DFT results

| formula | case | theory | remark | ²⁹Si a_iso [MHz] | axial spin-dipolar term b of the ²⁹Si A-tensor (A∥ = a_iso + 2b) [MHz] |
|---|---|---|---|---|---|
| silicon | defect pair of a substitutional gold dopant and a substitutional aluminum dopant (Au_Si–Al_Si), charge -1, spin 1/2, about Cs symmetry, nucleus: Si with 4 Si at 2.35 to 2.37 Å, 2.36 Å from the atom with the most spin, mean of 2 alike | PBEsol on HSE06 geometries | the isotropic part lacks core polarization | -12.6 | -3.38 |